AlO6ScTe (P4_2nm), temperature: 300 by HSE06 -> lattice thermal conductivity along c at 300 K by the Boltzmann equation in HSE06 17.68 W/(m K)